- L10 PdNi [P4/mmm], (110) surface, 5.6 Å film: DFT-PBEsol surface energy σ 2.12 J/m²
- CoNiSi2 [Pmc21], (110) surface, 11.0 Å film: PET-OMat-S (machine-learned potential) surface energy σ 1.62 J/m²
- MgAg2 [C2/m], (110) surface, 8.9 Å film: DFT-PBE surface energy σ 0.84 J/m²
- CrB-type NiB, (001) facet, 7.4 Å slab: DFT-PBEsol surface energy σ 2.84 J/m²
- Cu3Au-type VIr3, (111) facet, 11.0 Å slab: DFT-PBE (remark: doubtful: it includes the strain energy of another functional's geometry) surface energy σ 2.79 J/m²
- MgZnO2 [P4/mmm], (110) facet, 6.3 Å slab: DFT-PBE (remark: doubtful: it includes the strain energy of another functional's geometry) surface energy σ 0.55 J/m²
- tetragonal CsReO4 [I4_1/amd], (001) facet, 11.0 Å slab: DFT-PBEsol surface energy σ 0.12 J/m²
- B2 CoTi [Pm-3m], (110) facet, 8.4 Å slab: MEAM (force field) surface energy σ 2.69 J/m²
- β-Bi2O3, (001) facet, 5.5 Å slab: DFT-PBEsol surface energy σ 0.54 J/m²
- LaIrNiAs2 [P4/nmm], (100) facet, 8.7 Å slab: DFT-r2SCAN (remark: doubtful: it includes the strain energy of another functional's geometry) surface energy σ 1.05 J/m²
- baddeleyite TiO2, (100) facet, 14.1 Å slab: DFT-PBE (remark: doubtful: it includes the strain energy of another functional's geometry) surface energy σ 1.04 J/m² [experimental value: TiO2 (rutile, P42/mnm): mean surface energy 2.2 J/m² (anhydrous surface)]
- Ga3PAs2 [Imm2], (100) surface, 8.0 Å film: DFT-PBE surface energy σ 0.60 J/m²
- LiAuO [I4/mmm], (100) surface, 13.8 Å film: PET-OMat-S (machine-learned potential) surface energy σ 1.63 J/m²
- PdTeSe [P3m1], (11-20) facet, 7.8 Å slab: DFT-PBEsol surface energy σ 0.83 J/m²
- Al2BAs3 [P3m1], (11-20) facet, 7.7 Å slab: DFT-PBE surface energy σ 0.52 J/m²
- W [Im-3m], (110) surface, 4.5 Å film: DFT-PBE (remark: doubtful: it includes the strain energy of another functional's geometry) surface energy σ 3.18 J/m² [experimental value: W (Im-3m): mean surface energy 2.9 J/m² (crystal-vapour)]
- CuCrS2 [R3m], (11-20) surface, 3.5 Å film: DFT-PBE surface energy σ 0.40 J/m²
- K4ZnAs2 [R-3m], (11-20) surface, 8.5 Å film: PET-OMAD-S+D3(BJ) (machine-learned potential) surface energy σ 0.47 J/m²
- MgCd2SeTe2 [P3m1], (11-20) facet, 4.5 Å slab: DFT-PBE surface energy σ 0.20 J/m²
- HfMoC [P3m1], (11-20) surface, 7.8 Å film: DFT-PBEsol (remark: doubtful: it includes the strain energy of another functional's geometry) surface energy σ 2.97 J/m²
- Mo, (110) facet, 15.7 Å slab: MEAM (force field) surface energy σ 2.84 J/m² [experimental value: Mo (Im-3m): mean surface energy 2.6 J/m²]
- WC-type VC, (11-20) facet, 7.0 Å slab: DFT-r2SCAN (remark: doubtful: it includes the strain energy of another functional's geometry) surface energy σ 2.81 J/m² [experimental value: VC (Fm-3m): mean surface energy 1.35 J/m²]
- Ta2O5 [Cmmm], (010) facet, 6.6 Å slab: SCAN (remark: doubtful: it includes the strain energy of another functional's geometry) surface energy σ 0.84 J/m²
- MgGeN2 [P3m1], (11-20) surface, 9.7 Å film: DFT-PBE surface energy σ 1.01 J/m²
- MgAu2Al [P63/mmc], (10-10) surface, 3.8 Å film: r²SCAN+D3(BJ)-ATM (remark: doubtful: it includes the strain energy of another functional's geometry) surface energy σ 1.52 J/m²
- CsHClF [Ima2], (010) facet, 10.3 Å slab: DFT-PBEsol surface energy σ 0.12 J/m²
- monoclinic ZrO2 [P2_1/c], (001) facet, 10.4 Å slab: DFT-PBEsol surface energy σ 1.52 J/m² [experimental value: ZrO2 (monoclinic, P21/c): mean surface energy 3.4 J/m² (surface enthalpy, anhydrous surface, averaged over facets, calorimetry on nanoparticles)]
- alpha-quartz SiO2 [P3221], (0001) surface, 9.1 Å film: LAK (remark: doubtful: it includes the strain energy of another functional's geometry) surface energy σ 2.61 J/m² [experimental value: SiO2 (quartz, P3121): mean surface energy 0.78 J/m² (powder)]
- orthorhombic TiNiSi, (010) facet, 3.6 Å slab: DFT-r2SCAN (remark: doubtful: it includes the strain energy of another functional's geometry) surface energy σ 2.42 J/m²
- Zr3CN2 [P-3m1], (10-10) surface, 5.6 Å film: DFT-PBE (remark: doubtful: it includes the strain energy of another functional's geometry) surface energy σ 2.73 J/m²
- chalcopyrite AgGaS2 [I-42d], (110) facet, 4.1 Å slab: PET-OMat-S (machine-learned potential) surface energy σ 0.28 J/m²
- In2GaAs3 [Imm2], (100) surface, 8.4 Å film: DFT (LDA) surface energy σ 0.66 J/m²